First-principles data

With PBE0-D3(BJ)//ωB97X-D3(BJ), we obtain for gaseous CrO2(OH)⁻ (triplet, anion of: hydroxodioxochromium) (remark: the singlet is spin-contaminated, so the true gap may differ much) an electronic energy of the singlet relative to the triplet of 0.28 eV.

Calculations on gaseous TiFCl (name: chlorofluorotitanium) with ωB97M-V//ωB97X-D3(BJ) (remark: the singlet is spin-contaminated, so the true gap is probably about twice this) yield an electronic energy of the singlet relative to the triplet of 0.34 eV.